Relaxed structures from a DFT study of these cases:
- a Ga dangling bond (backed by three N) with Ge in place of the Ga near the interface of Si3N4 on the polar faces of Al0.25Ga0.75N
- a Ga dangling bond (backed by three N) near the interface of Si3N4 on the polar faces of Al0.25Ga0.75N

They can include metastable forms and reference structures, such as a clean host or a free molecule. Learned potentials proposed many of the starting structures, and made any amorphous part.

A periodic cell (Al20Ga54GeH20N146Si50, charge -2), relaxed in r2SCAN:
291
Lattice="11.4786 0 0 -0.4415 11.4701 0 -0.3003 -0.2072 23.7841" pbc="T T T"
H 7.26 10.319 0.014
N 10.201 1.19 0.464
N 0.049 6.637 0.517
N 9.168 4.41 0.665
N 6.977 1.982 0.76
N 3.822 2.716 0.825
N 0.746 3.517 0.826
N 6.085 5.027 0.763
N 2.119 8.899 0.833
N 10.557 9.683 0.817
N 4.299 11.077 0.769
N 1.634 0.415 0.932
N 3.101 5.805 0.93
N 8.297 7.375 0.907
N 5.236 8.04 0.903
N 7.461 10.423 0.997
Al 0.396 1.674 1.347
Ga 8.732 2.489 1.253
Ga 10.14 7.853 1.328
Al 9.244 10.972 1.313
Ga 6.534 0.285 1.427
Ga 3.354 0.894 1.439
Ga 5.683 3.185 1.401
Ga 10.943 4.873 1.399
Ga 7.837 5.574 1.444
Ga 1.788 7.047 1.371
Al 0.832 10.188 1.41
Ga 2.569 4.1 1.454
Al 4.758 6.268 1.451
Ga 6.981 8.633 1.543
Ga 3.895 9.329 1.492
N 9.221 10.938 3.228
N 0.354 1.752 3.262
N 8.773 2.52 3.261
N 10.959 4.841 3.312
N 10.098 7.84 3.288
N 0.859 10.073 3.318
N 6.52 0.209 3.37
N 3.487 0.955 3.381
N 5.653 3.323 3.355
N 2.568 4.058 3.401
N 7.815 5.551 3.365
N 4.817 6.328 3.372
N 1.735 7.111 3.368
N 6.937 8.615 3.449
N 3.891 9.319 3.416
Ga 1.677 0.444 3.918
Ga 10.087 1.246 3.936
Ga 6.991 2.016 3.946
Al 3.035 5.827 3.93
Ga 10.54 9.648 3.93
Ga 3.895 2.756 3.988
Ga 0.795 3.514 3.969
Ga 9.194 4.287 3.959
Al 6.083 5.056 3.976
Ga -0.039 6.604 3.987
Ga 8.328 7.345 3.977
Al 5.209 8.079 4.015
Al 2.133 8.854 3.994
Ga 7.452 10.438 3.973
Ga 4.34 11.143 4.033
N 1.693 0.459 5.89
N 10.095 1.227 5.894
N 6.976 1.955 5.918
N 3.891 2.751 5.931
N 0.773 3.541 5.928
N 9.249 4.303 5.914
N 6.101 5.042 5.864
N 2.995 5.841 5.855
N -0.029 6.554 5.943
N 8.327 7.36 5.916
N 5.185 8.13 5.895
N 2.164 8.849 5.898
N 10.535 9.649 5.886
N 7.415 10.457 5.929
N 4.366 11.125 5.985
Al 6.539 0.212 6.54
Ga 8.758 2.498 6.513
Ga 5.662 3.258 6.543
Ga 2.565 4.047 6.53
Al 10.98 4.801 6.525
Ga 7.87 5.558 6.504
Ga 4.771 6.321 6.521
Al 1.718 7.094 6.492
Ga 10.109 7.869 6.528
Ga 6.973 8.645 6.508
Al 3.889 9.367 6.528
Ga 9.209 10.916 6.543
Ga 3.45 0.962 6.559
Ga 0.381 1.733 6.561
Ga 0.829 10.146 6.551
N 6.525 0.217 8.447
N 10.991 4.789 8.427
N 7.817 5.552 8.446
N 1.726 7.094 8.385
N 3.92 9.333 8.422
N 3.421 1.002 8.519
N 0.421 1.696 8.54
N 8.755 2.501 8.463
N 5.619 3.285 8.508
N 2.612 4.002 8.497
N 4.824 6.32 8.486
N 10.102 7.905 8.474
N 6.94 8.626 8.457
N 0.852 10.195 8.53
N 9.208 10.914 8.5
Ga 9.196 4.31 9.028
Ga -0.042 6.603 9.025
Ga 8.311 7.36 9.015
Al 5.219 8.095 9.034
Ga 10.089 1.234 9.111
Ga 6.978 1.998 9.093
Al 3.89 2.74 9.114
Ga 0.84 3.513 9.135
Al 6.099 5.033 9.056
Ga 3.019 5.812 9.09
Ga 2.151 8.857 9.114
Ga 7.424 10.411 9.087
Ga 4.295 11.145 9.079
Al 1.732 0.458 9.174
Ga 10.561 9.69 9.183
N 8.341 7.38 10.931
N 5.208 8.096 10.925
N 3.89 2.725 11.018
N 9.191 4.313 10.96
N 6.119 5.002 10.952
N 2.964 5.837 11.043
N -0.015 6.64 10.954
N 4.232 11.075 11.025
N 1.723 0.468 11.1
N 10.074 1.298 11.063
N 7.039 1.983 11.072
N 0.82 3.496 11.143
N 2.183 8.801 11.088
N 7.424 10.419 11.056
N 10.568 9.755 11.209
Ga 10.967 4.866 11.521
Ga 6.454 0.173 11.59
Al 8.787 2.577 11.58
Ga 5.662 3.225 11.624
Ga 7.856 5.619 11.581
Ga 4.779 6.279 11.554
Ga 10.101 7.906 11.594
Ga 6.986 8.604 11.562
Al 3.923 9.277 11.608
Al 0.359 1.707 11.653
Al 1.67 7.068 11.676
Ga 2.603 4.053 11.78
Ga 9.139 11.02 11.754
Ga 0.943 10.12 11.861
Ge 3.464 0.972 11.986
H 0.242 1.533 13.236
N 6.098 0.029 13.432
N 8.939 2.946 13.393
N 10.79 5.203 13.455
N 8.07 5.772 13.505
N 5.005 6.121 13.456
N 9.992 7.816 13.495
N 6.981 8.287 13.455
N 1.397 7.145 13.553
N 4.06 8.698 13.566
N 5.579 3.156 13.734
N 2.957 4.287 13.657
N 9.015 0.013 13.831
N 1.583 9.82 13.826
H 6.554 3.41 13.934
H -0.017 4.536 13.865
Si 9.146 4.567 13.934
Si 8.396 7.417 14.003
Si 5.491 7.627 14.043
H 4.254 9.634 13.96
Si -0.214 6.841 14.111
Si 4.559 4.666 14.207
H 0.45 2.656 14.283
Si 2.385 8.339 14.319
H 9.319 10.978 14.363
Si 5.623 1.364 14.462
Si 6.957 11.195 14.496
Si 8.842 1.723 14.573
N 0.558 3.39 14.999
Si 2.178 3.903 15.114
Si 0.903 10.6 15.107
N 7.263 1.398 15.167
N 1.53 0.804 15.37
N 10.676 10.647 15.526
N 9.206 4.321 15.604
N 3.373 2.741 15.7
N 8.466 7.863 15.714
N 4.658 0.467 15.77
N 10.103 1.841 15.77
N 5.691 7.658 15.757
N 6.582 10.18 15.791
N 4.712 4.843 15.941
N -0.381 6.795 15.866
Si 10.624 3.461 16.022
N 2.808 8.04 16.012
Si -0.095 0.808 16.125
Si 3.026 1.18 16.133
H 9.055 5.118 16.208
N 1.953 5.256 16.244
Si 7.037 8.593 16.294
Si 9.808 7.588 16.746
Si 4.373 7.93 16.75
Si 4.544 3.35 16.829
N 1.287 10.025 16.753
Si 5.264 10.867 16.779
H 6.431 2.073 16.922
Si 3.447 5.398 17.05
Si 0.503 5.755 17
Si -0.364 10.202 17.147
N 4.244 9.577 17.385
N 11.079 4.215 17.461
Si 2.509 9.163 17.451
N 5.702 2.375 17.576
H 6.82 6.048 17.682
N -0.142 0.319 17.847
N 2.595 1.356 17.78
N 10.302 8.919 17.789
N 9.403 6.437 17.939
N 6.851 0.126 18.029
N 3.498 4.006 18.045
N 4.06 6.702 17.952
N 7.085 8.771 18.007
H 2.038 0.62 18.186
N 0.611 6.749 18.435
H 8.748 2.144 18.467
Si 7.931 5.995 18.644
Si 7.372 10.366 18.733
Si 2.677 2.735 18.784
N 9.641 2.21 18.95
Si 10.062 3.89 18.898
Si 5.913 1.284 19.007
N 8.355 4.43 19.189
Si 10.574 6.515 19.224
N 2.111 8.848 19.184
Si 10.367 0.694 19.261
N 8.98 10.678 19.345
Si 10.11 9.301 19.492
Si 6.506 8.129 19.573
Si 4.279 6.278 19.674
N 4.981 -0.061 19.803
N 1.305 3.032 19.806
Si 1.61 7.267 19.788
N 10.933 4.977 19.921
N 3.823 2.3 19.963
N 5.426 4.904 20.006
N 2.571 5.86 20.121
N 7.501 6.863 20.094
N 4.898 7.925 20.122
N 6.404 2.481 20.225
N 9.9 7.775 20.164
N 6.642 9.758 20.17
N 2.147 0.32 20.349
Si 7.113 4.049 20.292
N -0.026 9.893 20.442
Si 1.72 10.065 20.429
Si 1.127 4.651 20.467
Si 3.776 0.742 20.646
Si 4.897 3.373 20.608
Si 4.784 9.742 20.656
Si 1.126 1.598 20.889
H -0.383 10.715 20.95
N 10.993 0.943 20.956
Si 8.7 7.373 21.322
N 0.711 7.363 21.393
H 0.172 8.229 21.362
N 3.139 9.88 21.52
Si 7.263 10.101 21.773
N 8.371 0.283 22.003
N 7.345 4.327 22.025
N 0.773 4.824 22.173
N 9.549 6.027 22.199
N 8.206 8.749 22.161
H 7.575 0.833 22.349
N 4.072 0.944 22.322
N 4.504 3.649 22.258
N 5.528 10.152 22.253
Si 9.832 1.234 22.386
N 1.669 2.298 22.374
N 10.107 3.03 22.363
H 5.466 6.133 22.381
Si -0.158 6.243 22.498
Si 8.957 4.4 22.684
Si 5.762 4.748 22.8
Si 4.047 10.83 22.812
Si 3.417 2.414 22.894
Si 0.362 3.341 22.89
H 1.892 8.673 23.596
H 10.214 9.462 23.575
H 7.935 7.324 23.681
H 4.965 7.888 23.666

A periodic cell (Al20Ga54GeH20N146Si50, charge -2), relaxed in r2SCAN:
291
Lattice="11.4786 0 0 -0.4415 11.4701 0 -0.3003 -0.2072 23.7841" pbc="T T T"
H 7.249 10.333 0.015
N 10.196 1.197 0.475
N 0.044 6.625 0.535
N 9.172 4.403 0.675
N 6.987 1.98 0.773
N 3.83 2.714 0.822
N 0.75 3.518 0.831
N 6.09 5.024 0.757
N 2.123 8.898 0.83
N 10.56 9.68 0.81
N 4.303 11.078 0.773
N 1.633 0.416 0.934
N 3.103 5.807 0.927
N 8.301 7.371 0.911
N 5.242 8.042 0.899
N 7.463 10.425 0.997
Ga 8.738 2.496 1.241
Ga 10.14 7.854 1.323
Al 9.245 10.968 1.306
Ga 6.531 0.281 1.425
Ga 3.357 0.895 1.43
Al 0.403 1.678 1.352
Ga 5.686 3.189 1.392
Ga 2.58 4.099 1.446
Ga 10.951 4.869 1.393
Ga 7.833 5.571 1.438
Al 4.763 6.269 1.441
Ga 1.792 7.048 1.369
Al 0.838 10.189 1.405
Ga 6.985 8.635 1.536
Ga 3.9 9.331 1.489
N 8.784 2.522 3.244
N 9.222 10.943 3.22
N 0.356 1.761 3.263
N 5.659 3.329 3.347
N 10.962 4.851 3.302
N 10.101 7.846 3.278
N 0.86 10.08 3.312
N 6.523 0.216 3.366
N 3.488 0.962 3.372
N 2.576 4.064 3.391
N 7.821 5.553 3.359
N 4.821 6.336 3.362
N 1.736 7.116 3.361
N 6.944 8.621 3.441
N 3.895 9.328 3.409
Ga 1.683 0.451 3.921
Ga 10.092 1.249 3.937
Ga 6.991 2.023 3.939
Al 3.04 5.834 3.93
Ga 10.543 9.654 3.923
Ga 3.9 2.761 3.99
Ga 0.806 3.527 3.965
Ga 9.2 4.292 3.951
Al 6.083 5.063 3.976
Ga -0.034 6.615 3.99
Ga 8.329 7.35 3.973
Al 5.212 8.088 4.013
Al 2.137 8.861 3.993
Ga 7.45 10.444 3.972
Ga 4.339 11.153 4.036
N 2.995 5.853 5.847
N 1.689 0.471 5.88
N 10.087 1.242 5.878
N 6.978 1.973 5.9
N 3.892 2.763 5.922
N 0.776 3.563 5.909
N 9.251 4.312 5.893
N 6.1 5.056 5.856
N -0.033 6.572 5.933
N 8.332 7.374 5.901
N 5.185 8.15 5.886
N 2.168 8.861 5.886
N 10.529 9.661 5.864
N 7.414 10.473 5.916
N 4.363 11.146 5.977
Al 6.537 0.231 6.549
Ga 8.753 2.511 6.524
Ga 2.572 4.058 6.546
Al 10.981 4.815 6.527
Ga 7.87 5.571 6.501
Ga 4.769 6.341 6.526
Al 1.72 7.109 6.5
Ga 10.109 7.887 6.538
Ga 6.972 8.657 6.51
Al 3.89 9.389 6.54
Ga 0.828 10.151 6.545
Ga 9.21 10.93 6.543
Ga 3.447 0.98 6.58
Ga 0.377 1.754 6.551
Ga 5.66 3.272 6.56
N 6.522 0.243 8.442
N 10.99 4.809 8.414
N 7.826 5.574 8.423
N 1.725 7.114 8.38
N 6.941 8.645 8.441
N 3.919 9.373 8.423
N 3.404 1.026 8.52
N 0.403 1.729 8.491
N 8.745 2.521 8.454
N 5.619 3.306 8.507
N 2.62 4.013 8.499
N 4.819 6.355 8.469
N 10.101 7.925 8.468
N 0.841 10.19 8.489
N 9.214 10.933 8.477
Ga 9.195 4.328 9.038
Ga -0.04 6.621 9.038
Ga 8.309 7.381 9.03
Ga 10.087 1.253 9.117
Ga 6.968 2.02 9.139
Ga 0.842 3.526 9.143
Al 6.097 5.068 9.057
Ga 3.02 5.829 9.103
Al 5.215 8.134 9.051
Ga 2.155 8.882 9.13
Ga 7.425 10.435 9.085
Ga 4.283 11.188 9.13
Al 1.69 0.463 9.165
Al 3.897 2.751 9.176
Ga 10.561 9.714 9.204
N 6.122 5.088 10.914
N 8.338 7.406 10.932
N 5.206 8.165 10.928
N 1.532 0.42 10.99
N 10.043 1.318 11.043
N 9.19 4.336 10.954
N 2.963 5.858 11.032
N -0.014 6.656 10.955
N 7.449 10.434 11.014
N 7.032 2.01 11.097
N 3.933 2.766 11.071
N 0.818 3.504 11.127
N 2.191 8.833 11.091
N 4.243 11.143 11.056
N 10.54 9.739 11.201
Ga 10.973 4.873 11.528
Ga 6.474 0.177 11.637
Al 0.348 1.693 11.636
Al 8.777 2.595 11.588
Ga 7.844 5.646 11.582
Ga 4.778 6.342 11.563
Ga 10.094 7.909 11.617
Ga 6.988 8.645 11.585
Ga 5.692 3.311 11.738
Al 1.681 7.092 11.684
Al 3.934 9.355 11.653
Ga 2.615 4.063 11.803
Ga 0.94 10.171 11.838
Ga 9.139 11.037 11.754
Ge 3.534 1.063 12.173
H 0.212 1.513 13.22
N 8.992 2.935 13.386
N 5.748 11.042 13.399
N 10.811 5.201 13.457
N 8.092 5.768 13.496
N 4.847 6.329 13.457
N 9.998 7.813 13.514
N 7.008 8.297 13.469
N 5.719 3.681 13.595
N 1.402 7.154 13.555
N 4.029 8.811 13.597
N 2.949 4.33 13.664
N 9.086 -0.051 13.776
H 6.639 4.03 13.844
N 1.529 9.818 13.826
H 0.002 4.531 13.869
Si 9.164 4.553 13.928
Si 8.399 7.405 14.016
H 4.198 9.759 13.967
Si -0.2 6.839 14.119
Si 5.464 7.753 14.051
Si 5.472 1.039 14.209
Si 4.57 4.806 14.161
H 0.445 2.63 14.283
Si 2.384 8.359 14.32
H 9.405 10.952 14.315
Si 8.801 1.676 14.522
Si 7.021 11.063 14.48
N 7.216 1.272 14.99
N 0.559 3.361 15.003
Si 2.197 3.866 15.105
Si 0.885 10.591 15.126
N 1.508 0.787 15.404
N 9.213 4.321 15.598
N 10.663 10.621 15.565
N 3.377 2.685 15.677
N 8.473 7.818 15.735
N 4.602 0.269 15.774
N 10.062 1.811 15.768
N 5.69 7.658 15.768
N 4.68 4.856 15.926
N -0.37 6.776 15.88
N 6.651 10.142 15.863
Si 10.611 3.427 16.009
N 2.81 8.04 16.02
Si -0.12 0.794 16.136
Si 3.049 1.119 16.131
H 9.076 5.122 16.197
N 1.947 5.21 16.269
Si 7.05 8.55 16.329
Si 4.562 3.319 16.749
H 6.363 1.942 16.808
Si 9.821 7.567 16.757
Si 4.371 7.891 16.765
N 1.291 10.01 16.779
Si 5.257 10.795 16.779
Si 0.502 5.717 17.005
Si 3.447 5.354 17.058
Si -0.358 10.187 17.174
N 5.701 2.305 17.505
N 11.06 4.178 17.465
Si 2.523 9.145 17.459
N 4.271 9.502 17.468
H 6.808 6.035 17.705
N 2.619 1.31 17.791
N 10.313 8.896 17.815
N -0.152 0.304 17.881
N 6.864 0.086 18.04
N 3.538 3.953 18.032
N 9.404 6.42 17.954
N 4.045 6.666 17.968
N 7.109 8.715 18.047
H 2.031 0.587 18.176
H 8.762 2.108 18.453
N 0.607 6.712 18.454
Si 7.932 5.981 18.652
Si 7.376 10.326 18.739
Si 2.684 2.703 18.764
Si 10.056 3.861 18.897
Si 5.929 1.258 18.962
N 9.621 2.181 18.995
N 8.351 4.412 19.191
Si 10.569 6.486 19.232
N 2.101 8.823 19.207
Si 10.352 0.664 19.281
N 8.978 10.643 19.385
Si 10.116 9.274 19.51
Si 6.501 8.096 19.594
Si 4.27 6.259 19.676
N 4.981 -0.069 19.811
N 1.292 3.005 19.8
Si 1.607 7.241 19.794
N 10.92 4.947 19.936
N 3.775 2.3 20.008
N 5.426 4.894 20.026
N 2.562 5.828 20.135
N 7.502 6.832 20.124
N 6.381 2.469 20.192
N 9.908 7.747 20.186
N 4.895 7.896 20.151
N 6.635 9.732 20.184
Si 7.104 4.029 20.279
N 2.141 0.295 20.374
Si 1.718 10.041 20.443
Si 1.122 4.626 20.455
N -0.029 9.867 20.481
Si 3.774 0.733 20.645
Si 4.885 3.358 20.595
Si 4.784 9.728 20.652
Si 1.129 1.584 20.893
N 10.986 0.925 21.002
H -0.385 10.689 20.983
Si 8.698 7.354 21.328
N 0.713 7.349 21.425
H 0.177 8.217 21.383
N 3.142 9.861 21.539
Si 7.262 10.076 21.774
N 8.37 0.267 22.022
N 7.349 4.293 22.027
N 0.774 4.811 22.177
N 9.548 6.011 22.223
N 8.21 8.729 22.184
N 4.071 0.93 22.329
N 4.515 3.635 22.262
N 5.534 10.138 22.269
H 7.568 0.807 22.369
Si 9.809 1.245 22.369
N 1.665 2.285 22.386
N 10.106 3.023 22.379
H 5.486 6.131 22.385
Si -0.159 6.225 22.497
Si 8.956 4.389 22.683
Si 5.769 4.738 22.784
Si 4.051 10.819 22.807
Si 3.423 2.405 22.883
Si 0.37 3.336 22.89
H 1.9 8.67 23.592
H 10.206 9.449 23.57
H 7.943 7.33 23.685
H 4.972 7.896 23.662

A periodic cell (Al20Ga54GeH20N146Si50), relaxed in r2SCAN:
291
Lattice="11.4786 0 0 -0.4415 11.4701 0 -0.3003 -0.2072 23.7841" pbc="T T T"
H 7.27 10.319 0.016
N 10.196 1.202 0.472
N 0.042 6.632 0.538
N 9.174 4.41 0.679
N 6.989 1.982 0.778
N 3.831 2.717 0.832
N 0.749 3.523 0.836
N 6.089 5.029 0.766
N 2.124 8.899 0.835
N 10.561 9.682 0.815
N 4.303 11.081 0.774
N 1.635 0.418 0.94
N 3.101 5.807 0.94
N 8.302 7.372 0.916
N 5.243 8.043 0.906
N 7.467 10.424 1.001
Ga 8.74 2.499 1.24
Ga 10.139 7.859 1.328
Al 9.248 10.97 1.309
Ga 6.536 0.28 1.42
Ga 3.358 0.895 1.434
Al 0.404 1.68 1.351
Ga 5.688 3.19 1.395
Ga 10.951 4.873 1.398
Ga 7.834 5.573 1.444
Al 4.763 6.271 1.447
Ga 1.791 7.05 1.371
Al 0.838 10.189 1.407
Ga 2.578 4.099 1.453
Ga 6.986 8.634 1.539
Ga 3.901 9.332 1.49
N 8.789 2.516 3.249
N 9.226 10.938 3.227
N 0.356 1.756 3.267
N 10.963 4.846 3.309
N 10.101 7.843 3.288
N 0.86 10.076 3.318
N 6.526 0.208 3.367
N 3.489 0.955 3.379
N 5.661 3.322 3.353
N 2.574 4.058 3.4
N 7.823 5.548 3.366
N 4.823 6.33 3.369
N 1.735 7.113 3.368
N 6.946 8.614 3.447
N 3.895 9.32 3.415
Ga 1.682 0.446 3.914
Ga 10.096 1.242 3.938
Ga 6.996 2.014 3.93
Ga 9.201 4.287 3.949
Al 3.041 5.829 3.923
Ga 10.546 9.65 3.926
Ga 3.901 2.755 3.983
Ga 0.804 3.518 3.963
Al 6.086 5.057 3.972
Ga -0.034 6.61 3.989
Ga 8.331 7.343 3.974
Al 5.214 8.079 4.011
Al 2.136 8.857 3.993
Ga 7.454 10.435 3.966
Ga 4.343 11.144 4.029
N 2.997 5.843 5.849
N 1.691 0.46 5.886
N 10.096 1.228 5.891
N 6.985 1.958 5.901
N 3.894 2.751 5.924
N 0.774 3.544 5.918
N 9.251 4.3 5.899
N 6.104 5.042 5.858
N -0.032 6.558 5.94
N 8.334 7.36 5.91
N 5.189 8.13 5.891
N 2.163 8.852 5.895
N 10.534 9.652 5.878
N 7.42 10.456 5.918
N 4.368 11.128 5.979
Al 6.544 0.213 6.531
Ga 8.76 2.499 6.511
Ga 5.666 3.258 6.534
Ga 2.569 4.049 6.523
Al 10.981 4.802 6.521
Ga 7.871 5.557 6.496
Ga 4.772 6.32 6.517
Al 1.72 7.095 6.49
Ga 10.112 7.874 6.53
Ga 6.975 8.644 6.503
Al 3.891 9.367 6.524
Ga 0.83 10.146 6.547
Ga 9.209 10.916 6.54
Ga 3.452 0.963 6.553
Ga 0.385 1.737 6.556
N 6.531 0.216 8.435
N 10.99 4.79 8.417
N 7.823 5.552 8.432
N 1.726 7.094 8.38
N 6.943 8.626 8.447
N 3.92 9.333 8.414
N 3.421 1 8.508
N 0.42 1.698 8.528
N 8.757 2.501 8.453
N 5.625 3.281 8.494
N 2.612 4.001 8.486
N 4.826 6.316 8.476
N 10.105 7.911 8.472
N 0.847 10.193 8.521
N 9.209 10.914 8.492
Ga 9.197 4.311 9.028
Ga -0.04 6.602 9.025
Ga 8.312 7.359 9.014
Al 5.219 8.093 9.029
Ga 10.089 1.235 9.107
Ga 6.979 1.997 9.091
Al 3.892 2.74 9.107
Ga 0.841 3.515 9.132
Al 6.102 5.03 9.05
Ga 3.02 5.811 9.089
Ga 2.152 8.857 9.111
Ga 7.423 10.41 9.083
Ga 4.297 11.143 9.073
Al 1.731 0.456 9.168
Ga 10.559 9.695 9.186
N 6.12 4.997 10.945
N -0.019 6.642 10.948
N 8.34 7.381 10.923
N 5.206 8.092 10.916
N 3.889 2.726 11.009
N 9.191 4.313 10.951
N 2.964 5.836 11.036
N 7.423 10.415 11.046
N 4.235 11.072 11.012
N 1.714 0.461 11.087
N 10.071 1.295 11.052
N 7.038 1.982 11.063
N 0.816 3.495 11.133
N 2.177 8.803 11.079
N 10.558 9.757 11.207
Ga 10.964 4.867 11.524
Ga 6.452 0.172 11.587
Al 0.356 1.704 11.65
Al 8.786 2.578 11.577
Ga 5.66 3.22 11.627
Ga 7.856 5.618 11.582
Ga 4.78 6.274 11.556
Ga 10.097 7.901 11.6
Ga 6.98 8.598 11.561
Al 3.922 9.274 11.606
Al 1.668 7.067 11.675
Ga 2.603 4.051 11.783
Ga 9.128 11.026 11.753
Ga 0.944 10.118 11.865
Ge 3.459 0.968 11.977
H 0.231 1.499 13.227
N 6.1 0.026 13.424
N 8.945 2.944 13.384
N 6.979 8.287 13.45
N 10.791 5.202 13.451
N 8.072 5.771 13.498
N 5.007 6.116 13.453
N 1.394 7.146 13.547
N 9.99 7.818 13.494
N 4.054 8.699 13.556
N 5.58 3.145 13.731
N 2.955 4.283 13.655
N 9.029 -0.004 13.801
N 1.563 9.824 13.815
H 6.555 3.405 13.932
H -0.017 4.536 13.868
Si 9.147 4.566 13.933
Si 8.393 7.417 14.005
Si 5.487 7.625 14.042
H 4.252 9.633 13.954
Si -0.215 6.842 14.114
Si 4.557 4.663 14.212
H 0.448 2.65 14.293
Si 2.379 8.341 14.315
H 9.329 10.97 14.352
Si 5.641 1.359 14.466
Si 6.965 11.181 14.483
Si 8.853 1.721 14.564
N 0.554 3.392 14.998
Si 2.174 3.904 15.116
Si 0.893 10.604 15.108
N 7.28 1.385 15.157
N 1.528 0.805 15.375
N 10.668 10.652 15.533
N 9.204 4.321 15.601
N 3.372 2.744 15.703
N 8.463 7.858 15.713
N 4.666 0.476 15.763
N 10.103 1.839 15.768
N 5.686 7.659 15.754
N 6.59 10.179 15.787
N 4.709 4.842 15.944
N -0.384 6.795 15.868
Si 10.62 3.461 16.025
N 2.804 8.047 16.006
Si -0.095 0.81 16.138
Si 3.026 1.183 16.135
H 9.042 5.114 16.207
N 1.95 5.257 16.244
Si 7.035 8.59 16.296
Si 9.804 7.586 16.749
Si 4.369 7.932 16.747
N 1.281 10.022 16.75
Si 4.539 3.35 16.837
Si 5.269 10.868 16.775
H 6.434 2.081 16.934
Si 0.5 5.755 17.004
Si 3.442 5.399 17.052
Si -0.369 10.2 17.152
N 4.241 9.582 17.381
N 11.075 4.212 17.467
Si 2.506 9.167 17.451
N 5.699 2.375 17.583
H 6.811 6.047 17.691
N 2.599 1.354 17.785
N 10.296 8.918 17.794
N -0.144 0.318 17.863
N 9.398 6.435 17.942
N 6.852 0.125 18.031
N 4.053 6.706 17.952
N 7.082 8.77 18.009
N 3.491 4.008 18.052
H 2.043 0.616 18.189
N 0.606 6.749 18.442
H 8.748 2.139 18.497
Si 7.927 5.993 18.648
Si 7.37 10.363 18.735
Si 2.67 2.734 18.79
Si 10.062 3.888 18.906
Si 5.915 1.281 19.011
N 9.642 2.207 18.978
N 8.354 4.429 19.196
Si 10.567 6.513 19.225
N 2.107 8.851 19.19
Si 10.361 0.686 19.277
N 8.977 10.673 19.361
Si 10.109 9.297 19.497
Si 6.501 8.127 19.573
Si 4.273 6.281 19.675
N 4.978 -0.059 19.811
N 1.295 3.029 19.82
Si 1.605 7.27 19.795
N 10.929 4.979 19.932
N 3.809 2.307 19.979
N 5.424 4.907 20.018
N 2.564 5.862 20.13
N 7.498 6.864 20.102
N 4.893 7.927 20.126
N 6.398 2.48 20.233
N 9.9 7.772 20.172
N 6.639 9.757 20.174
Si 7.11 4.048 20.295
N 2.14 0.322 20.363
Si 1.716 10.066 20.435
Si 1.124 4.655 20.468
N -0.029 9.89 20.453
Si 4.893 3.375 20.611
Si 3.772 0.745 20.65
Si 4.781 9.74 20.658
Si 1.125 1.599 20.907
N 10.985 0.938 20.997
H -0.389 10.704 20.968
Si 8.695 7.376 21.323
N 0.705 7.371 21.416
H 0.164 8.235 21.375
N 3.136 9.88 21.53
Si 7.26 10.097 21.772
N 8.366 0.286 22.013
N 7.347 4.325 22.035
N 0.774 4.831 22.183
N 9.546 6.032 22.216
N 8.207 8.749 22.176
H 7.561 0.83 22.349
N 4.07 0.945 22.33
N 4.506 3.651 22.268
N 5.53 10.15 22.262
Si 9.805 1.259 22.373
N 1.666 2.298 22.394
N 10.106 3.039 22.377
H 5.471 6.145 22.394
Si -0.162 6.244 22.501
Si 8.956 4.407 22.688
Si 5.763 4.755 22.796
Si 4.048 10.831 22.809
Si 3.421 2.416 22.896
Si 0.369 3.352 22.896
H 1.899 8.671 23.597
H 10.207 9.451 23.575
H 7.945 7.323 23.689
H 4.972 7.894 23.669
